DFT results

MACE-MPA-0 (machine-learned potential) gives tetragonal silica (space group I4/mmm) a formation energy per atom of -3.0 eV atom⁻¹. Experimentally, SiO2 (phase not stated) has a formation enthalpy of -910.7 kJ/mol (298 K).
PET-OMAD-S (machine-learned potential) predicts that tetragonal Br₂CsGeI (space group P4/mmm) has a formation energy per atom of -1.1 eV atom⁻¹.
GGA-PBEsol gives hexagonal H₆LaO₆Y (space group P-6) a formation energy per atom of -2.0 eV atom⁻¹.
rev-vdW-DF2 predicts that orthorhombic CoTe2 (space group Pnnm) has a formation energy per atom of -0.2 eV atom⁻¹. Experiment gives CoTe2 (Pnnm) a formation enthalpy of -19.5 kcal/mol (measured at 603-723 K, corrected to 298 K with estimated heat capacity change, emf cell).